clean Mo(110) surface, C atom (bonded to 3 H and Pt, and to Mo of the surface; one of 2 alike) of intact adsorbed Pt(MeCp)Me3, adsorbate coverage of 0.89 per nm² | RPBE ΔSCF on r2SCAN+rVV10 geometries (remark: not checked against measurements; partly dissociated, with a bond stretched by over 18%) | C 1s BE shift (adsorbate-free surface WF added, ref. C bonded to 3 H and Pt in MeCpPtMe3 gas) -0.78 eV
bare, unpassivated (100) MgO, C atom (in C5HF6O2; bonded to 3 F and C; one of 2 alike) of reacted hexafluoroacetylacetone (enol) (split into C5HF6O2 (on Mg) and H (on O)), adsorbate coverage of 0.71 per nm² | PBEsol ΔSCF on r2SCAN+rVV10 geometries (remark: not checked against measurements; other products may be lower; less sure, as electrons probably drifted into a level that the hole pulls down) | core-level shift of C 1s with respect to the C bonded to 3 F and C in gaseous hexafluoroacetylacetone, averaged over 2 such atoms -1.79 eV
SiO2 on 4H-SiC(11-20), C atom (bonded to 3 Si at 1.75 to 1.78 Å; 2.9 Å from the defect's centre; 1.0 Å into the 4H-SiC from the interface) at a C vacancy (charge 0; 2.2 Å into the 4H-SiC from the interface) in a stack | HSE06 ΔSCF (remark: atoms' shifts narrowly missed their lab check; one small model of the interface; atoms move off their sites) | C 1s BE shift vs. the same atom without the defect -3.84 eV
clean Cu(111) surface, C atom (bonded to 3 H and C; one of 2 alike) of intact adsorbed Et2S, adsorbate coverage of 1.14 per nm² | RPBE ΔSCF on r2SCAN+rVV10 geometries (remark: not checked against measurements; the hole is probably overscreened in this small cell) | core-level C 1s binding-energy shift (relative to C bonded to 3 H and C in gaseous Et2S, after adding the adsorbate-free surface's work function) -0.56 eV
hydroxylated monoclinic ZrO₂(1̄11) surface (4.5 bridging OH/nm²), C atom (bonded to O, and to Zr of the surface) of intact adsorbed CO, adsorbate coverage of 0.75 per nm² | PBEsol ΔSCF on r2SCAN+rVV10 geometries (remark: not checked against measurements; less sure, as electrons probably drifted into a level that the hole pulls down) | C 1s binding energy minus that of C bonded to O in gaseous CO -3.34 eV
α-cristobalite SiO₂ (101) with silanol number αOH = 4.9 nm⁻² (single silanols), C atom (bonded to 3 H and C; one of 6 alike) of intact adsorbed Ga(iPr)3, adsorbate coverage of 0.61 per nm² | r2SCAN ΔSCF on r2SCAN+rVV10 geometries (remark: not checked against measurements) | core-level C 1s binding-energy shift (relative to C bonded to 3 H and C in gaseous Ga(iPr)3, a mean over 6 such atoms) -0.85 eV | initial-state part of the C 1s shift (relative to C bonded to 3 H and C in gaseous Ga(iPr)3, a mean over 6 such atoms) -0.13 eV | final-state (screening) part of the C 1s shift (relative to C bonded to 3 H and C in gaseous Ga(iPr)3, a mean over 6 such atoms) -0.72 eV
bare wurtzite ZnO(10-10), C atom (in C2H6Ga; bonded to 3 H and Ga; one of 2 alike) of the adsorbed product of the step GaMe3 → GaMe2* + Me*, coverage 0.75 per nm² | HSE06 ΔSCF on r2SCAN+rVV10 geometries (remark: not checked against measurements; the product may have lower forms) | C 1s BE shift relative to C coordinated to 3 H and one Ga in trimethylgallium (TMG) vapor -0.67 eV
β-Si3N4(0001) with 6.0 NH2 and 6.0 NH per nm², C atom (in C4H15HfN4; bonded to 3 H and N; one of 4 alike) of the adsorbed product of the step N-Hf(NMe2)3* + N2H4 → N-Hf(NMe2)2(NHNH2)* + HNMe2 (earlier: Hf(NMe2)4 binds at N-H and loses NMe2 as HNMe2), coverage 0.67 per nm² | HSE06 ΔSCF on r2SCAN+rVV10 geometries (remark: not checked against measurements; the product may have lower forms) | core-level C 1s binding-energy shift relative to C bonded to 3 H and N in gaseous Hf(NMe2)4, a mean over 8 such atoms -1.71 eV
bare GaAs(110), C atom (bonded to 3 H and C; one of 4 alike) of intact adsorbed Si(OEt)4, coverage 0.74 per nm² | PBEsol ΔSCF on r2SCAN+rVV10 geometries (remark: not checked against measurements) | core-level C 1s binding-energy shift relative to C bonded to 3 H and C in gaseous Si(OEt)4 -0.09 eV
hydroxylated (0001)-oriented α-Al₂O₃ slab with 5.1 singly coordinated and 5.1 bridging OH groups per nm², C atom (bonded to 3 H and C) of intact adsorbed EtOH, adsorbate coverage of 0.73 per nm² | HSE06 ΔSCF on r2SCAN+rVV10 geometries (remark: not checked against measurements; a bond of the surface opens) | carbon 1s core-level binding-energy shift relative to C bonded to 3 H and C in ethanol vapour 0.67 eV
hydroxylated monoclinic HfO₂ (1̄11) facet with 2.3 terminal OH and 2.3 μ-OH groups per nm², C atom (in C4H12NSi; bonded to 2 H, N and C; one of 2 alike) of the adsorbed product of the step O-H* + SiH2(NEt2)2 → O-SiH2(NEt2)* + HNEt2, adsorbate coverage of 0.76 per nm² | HSE06 ΔSCF on r2SCAN+rVV10 geometries (remark: not checked against measurements; the product may have lower forms) | core-level C 1s binding-energy shift relative to C bonded to 2 H, N and C in gaseous SiH2(NEt2)2 -0.72 eV
bare Si(100), with buckled dimers (p(2×2)), C atom (bonded to 2 H, N and C; one of 4 alike) of intact adsorbed SiH2(NEt2)2, coverage 0.42 per nm² | r2SCAN ΔSCF on r2SCAN+rVV10 geometries (remark: not checked against measurements; partly dissociated, with a bond stretched by over 18%; at best metastable, as a reacted form is lower) | core-level C 1s binding-energy shift relative to C bonded to 2 H, N and C in gaseous SiH2(NEt2)2 -0.57 eV | initial-state part of the C 1s shift (relative to C bonded to 2 H, N and C in gaseous SiH2(NEt2)2) 1.32 eV | final-state (screening) part of the C 1s shift (relative to C bonded to 2 H, N and C in gaseous SiH2(NEt2)2) -1.89 eV
bare Ru(0001), C atom (bonded to 3 H and C, and to Ru of the surface) of intact adsorbed Hf(MeCp)2Me(OMe), coverage 0.63 per nm² | r2SCAN ΔSCF on r2SCAN+rVV10 geometries (remark: not checked against measurements; partly dissociated, with a bond stretched by over 18%; at best metastable, as a reacted form is lower) | core-level C 1s binding-energy shift (relative to C bonded to 3 H and C in gaseous Hf(MeCp)2Me(OMe), 1.50 Å from its heavy neighbour, after adding the adsorbate-free surface's work function) -1.09 eV | initial-state part of the C 1s shift (relative to C bonded to 3 H and C in gaseous Hf(MeCp)2Me(OMe), 1.50 Å from its heavy neighbour, after adding the adsorbate-free surface's work function) 1.67 eV | final-state (screening) part of the C 1s shift (relative to C bonded to 3 H and C in gaseous Hf(MeCp)2Me(OMe), 1.50 Å from its heavy neighbour, after adding the adsorbate-free surface's work function) -2.76 eV
clean (001) face of TiSi₂ in the C54 structure, C atom (in C3H8N; bonded to 3 H and N) of reacted Ti(NEtMe)4 (split into C9H24N3Ti (on Si and Ti) and C3H8N (on Ti)), adsorbate coverage of 0.64 per nm² | r2SCAN ΔSCF on r2SCAN+rVV10 geometries (remark: not checked against measurements; the thin slab distorts; the surface is metastable, as it has a lower form; other products may be lower) | core-level C 1s binding-energy shift (relative to C bonded to 3 H and N in gaseous Ti(NEtMe)4, a mean over 4 such atoms, after adding the adsorbate-free surface's work function) -1.71 eV | initial-state part of the C 1s shift (relative to C bonded to 3 H and N in gaseous Ti(NEtMe)4, a mean over 4 such atoms, after adding the adsorbate-free surface's work function) 0.31 eV | final-state (screening) part of the C 1s shift (relative to C bonded to 3 H and N in gaseous Ti(NEtMe)4, a mean over 4 such atoms, after adding the adsorbate-free surface's work function) -2.02 eV
amorphous Ta2O5 with 4.7 OH per nm², C atom (in C8H26HfN4; bonded to 3 H and N; C-N 1.45 Å; one of 7 alike) of reacted Hf(NMe2)4 (turned into C8H26HfN4 (with H2 from the slab, on O)), coverage 0.79 per nm² | r2SCAN ΔSCF on r2SCAN+rVV10 geometries (remark: not checked against measurements; one small patch, and a learned potential made the glass; the surface is metastable, as it has a lower form; other products may be lower) | core-level C 1s binding-energy shift relative to C bonded to 3 H and N in gaseous Hf(NMe2)4, a mean over 8 such atoms -0.09 eV | initial-state contribution to the C 1s core-level binding-energy shift relative to C bonded to 3 H and N in gaseous Hf(NMe2)4, averaged over 8 such atoms 0.76 eV | relaxation part of the C 1s core-level binding-energy shift relative to C with 3 H and N neighbors in isolated gas-phase tetrakis(dimethylamino)hafnium, averaged over 8 such atoms -0.85 eV
Si₀.₅Ge₀.₅(100) with OH and H coadsorbed at the Si and Ge sites, respectively, of every dimer, on alternate sides of the row, C atom (in C2H4; bonded to 2 H and C, and to Ge of the surface) of reacted C2H4 (inserted into a surface Ge-Si bond), adsorbate coverage of 0.82 per nm² | HSE06 ΔSCF on r2SCAN+rVV10 geometries (remark: not checked against measurements; one random arrangement of the alloy; other products may be lower) | ΔBE(C 1s) vs. C bonded to 2 H and C in C₂H₄(g) -2.27 eV
clean Co(0001) surface, C atom (bonded to H, 2 C and Mo, and to Co of the surface) of intact adsorbed Mo(C6H6)2, adsorbate coverage of 1.19 per nm² | r2SCAN ΔSCF on r2SCAN+rVV10 geometries (remark: not checked against measurements; partly dissociated, with a bond stretched by over 18%) | core-level C 1s binding-energy shift (relative to C bonded to H, 2 C and Mo in gaseous Mo(C6H6)2, after adding the adsorbate-free surface's work function) -0.82 eV | initial-state part of the C 1s shift (relative to C bonded to H, 2 C and Mo in gaseous Mo(C6H6)2, after adding the adsorbate-free surface's work function) 1.58 eV | final-state (screening) part of the C 1s shift (relative to C bonded to H, 2 C and Mo in gaseous Mo(C6H6)2, after adding the adsorbate-free surface's work function) -2.40 eV
bare TiN(100), C atom (in C2H5Zn; bonded to 2 H, C and Zn) of the adsorbed product of the step ZnEt2 → ZnEt* + Et*, coverage 0.86 per nm² | RPBE ΔSCF on r2SCAN+rVV10 geometries (remark: not checked against measurements; the product may have lower forms) | core-level C 1s binding-energy shift (relative to C bonded to 2 H, C and Zn in gaseous ZnEt2, after adding the adsorbate-free surface's work function) -2.89 eV
bare Ge(100) p(2×2) surface with tilted dimers, C atom (bonded to H, 2 C and Mg; C-C 1.37 to 1.45 Å, C-Mg 2.52 Å; one of 2 alike) of intact adsorbed MgCp2, adsorbate coverage of 0.78 per nm² | PBEsol ΔSCF on r2SCAN+rVV10 geometries (remark: not checked against measurements; partly dissociated, with a bond stretched by over 18%; less sure, as electrons probably drifted into a level that the hole pulls down) | C 1s binding energy minus that of C bonded to H, 2 C and Mg in gaseous MgCp2 -0.90 eV
clean Ir(111) surface, C atom (bonded to O and Co; one of 2 alike) of intact adsorbed dicobalt hexacarbonyl tert-butylacetylene, adsorbate coverage of 0.63 per nm² | PBEsol ΔSCF on r2SCAN+rVV10 geometries (remark: not checked against measurements; partly dissociated, with a bond stretched by over 18%; at best metastable, as a reacted form is lower) | core-level C 1s binding-energy shift (relative to C bonded to O and Co in gaseous CCTBA, a mean over 6 such atoms, after adding the adsorbate-free surface's work function) -1.80 eV
clean CoSi₂(111) surface with Si–Co–Si trilayer termination, C atom (bonded to 3 H and C) of intact adsorbed HNEtMe, adsorbate coverage of 0.91 per nm² | PBEsol ΔSCF on r2SCAN+rVV10 geometries (remark: not checked against measurements; the hole is probably overscreened in this small cell) | core-level C 1s binding-energy shift (relative to C bonded to 3 H and C in gaseous HNEtMe, after adding the adsorbate-free surface's work function) 0.26 eV
clean (0001) surface of hexagonal La₂O₃, C atom (in C6H18HfN3; bonded to 3 H and N; one of 6 alike) of the adsorbed product of the step Hf(NMe2)4 → Hf(NMe2)3* + NMe2*, adsorbate coverage of 0.83 per nm² | PBEsol ΔSCF on r2SCAN+rVV10 geometries (remark: not checked against measurements; the product may have lower forms; a little less sure, as it converged slowly) | core-level C 1s binding-energy shift relative to C bonded to 3 H and N in gaseous Hf(NMe2)4, a mean over 8 such atoms -1.31 eV
OH-terminated amorphous InGaZnO₄ (6.9 OH nm⁻²), C atom (bonded to 2 H, N and C) of intact adsorbed (3-dimethylaminopropyl)dimethylindium, adsorbate coverage of 0.86 per nm² | PBEsol ΔSCF on r2SCAN+rVV10 geometries (remark: not checked against measurements; one small patch, and a learned potential made the glass; the surface is metastable, as it has a lower form; partly dissociated, with a bond stretched by over 18%; a bond of the surface opens) | core-level C 1s binding-energy shift (relative to C bonded to 2 H, N and C in gaseous InMe2(dmp)) -1.14 eV
clean Ta(110) surface, C atom (in C6H18HfN3; bonded to 3 H and N; C-N 1.44 Å) of the adsorbed product of the step Hf(NMe2)4 → Hf(NMe2)3* + NMe2*, adsorbate coverage of 0.81 per nm² | RPBE ΔSCF on r2SCAN+rVV10 geometries (remark: not checked against measurements; the product may have lower forms; the hole is probably overscreened in this small cell; a charge-transfer final state, so the main line may lie higher) | core-level C 1s binding-energy shift (relative to C bonded to 3 H and N in gaseous Hf(NMe2)4, a mean over 8 such atoms, after adding the adsorbate-free surface's work function) -0.43 eV